Computed values

* tetragonal SrMgPt2Ga in I-4m2: r2SCAN optical reflectivity R at 450 nm 46 %, optical reflectivity R at 550 nm 55 %, optical reflectivity R at 633 nm 56 %, optical reflectivity R at 650 nm 56 %
* HfNbCAs in P63mc: r2SCAN average volume per atom 15 A^3/atom
* orthorhombic Ce2Ni7P4 in Pmn21: r2SCAN ωp 1.28 eV, root mean square (RMS) electron velocity on the Fermi surface 0.98 ×10⁵ m/s, resistivity–mean free path product (ρλ) 33.2 ×10⁻¹⁶ Ω m², minimum unscreened plasma frequency 0.97 eV, max. plasma freq. 1.56 eV, resistivity scaling figure of merit ρλ for the best axis 24.6 ×10⁻¹⁶ Ω m²
* CaMgCu2Ge2 in P-3m1: r2SCAN optical reflectivity R at 450 nm 42 %, optical reflectivity R at 550 nm 36 %, optical reflectivity R at 633 nm 34 %, optical reflectivity R at 650 nm 39 %